DFT-r2SCAN predicts that orthorhombic BeTaTe (Cmcm) has an Allen-Dynes logarithmic average frequency ω_ln calculated with the r2SCAN functional of 12.4 meV, a London magnetic penetration depth of the defect-free crystal from r2SCAN of 65 nm, a clean-limit coherence length (r2SCAN) of 83 nm, a r2SCAN superconducting gap anisotropy on the Fermi surface of 61 % and a r2SCAN-calculated λ × mean-squared phonon energy of 411 meV².

DFT-r2SCAN predicts that rhombohedral TaNb₆Al (R3̄m) has an Allen-Dynes logarithmic average frequency ω_ln calculated with the r2SCAN functional of 15.0 meV, a London magnetic penetration depth of the defect-free crystal from r2SCAN of 52 nm, a clean-limit coherence length (r2SCAN) of 28 nm, a r2SCAN superconducting gap anisotropy on the Fermi surface of 19 %, a r2SCAN-calculated λ × mean-squared phonon energy of 292 meV² and a defect-free depairing current density j_dp of 135 MA/cm².

DFT-r2SCAN predicts that tetragonal Zr₂TaNb₆Pb (P4/mmm) has an Allen-Dynes logarithmic average frequency ω_ln calculated with the r2SCAN functional of 11.0 meV, a London magnetic penetration depth of the defect-free crystal from r2SCAN of 56 nm, a clean-limit coherence length (r2SCAN) of 23 nm, a r2SCAN superconducting gap anisotropy on the Fermi surface of 41 %, a r2SCAN-calculated λ × mean-squared phonon energy of 263 meV² and a defect-free depairing current density j_dp of 141 MA/cm².

DFT-r2SCAN predicts that rhombohedral Co₂Be₉B (R3m) has an Allen-Dynes logarithmic average frequency ω_ln calculated with the r2SCAN functional of 43.8 meV and a r2SCAN-calculated λ × mean-squared phonon energy of 739 meV².

DFT-r2SCAN predicts that Ge2Mo2N5 (P63/mmc) has an Allen-Dynes logarithmic average frequency ω_ln calculated with the r2SCAN functional of 35.1 meV, a London magnetic penetration depth of the defect-free crystal from r2SCAN of 82 nm, a clean-limit coherence length (r2SCAN) of 1423 nm and a r2SCAN-calculated λ × mean-squared phonon energy of 674 meV².

DFT-r2SCAN predicts that tetragonal NdZn₂Ga₂ (I4/mmm) has an Allen-Dynes logarithmic average frequency ω_ln calculated with the r2SCAN functional of 12.7 meV and a r2SCAN-calculated λ × mean-squared phonon energy of 82 meV².

DFT-r2SCAN gives hexagonal Th₅Sn₃B (P6₃/mcm) an Allen-Dynes logarithmic average frequency ω_ln calculated with the r2SCAN functional of 10.1 meV, a London magnetic penetration depth of the defect-free crystal from r2SCAN of 103 nm, a clean-limit coherence length (r2SCAN) of 165 nm, a r2SCAN superconducting gap anisotropy on the Fermi surface of 55 % and a r2SCAN-calculated λ × mean-squared phonon energy of 134 meV².

DFT-r2SCAN gives tetragonal V₅ReSi₂ (P4̄m2) an Allen-Dynes logarithmic average frequency ω_ln calculated with the r2SCAN functional of 29.9 meV and a r2SCAN-calculated λ × mean-squared phonon energy of 315 meV².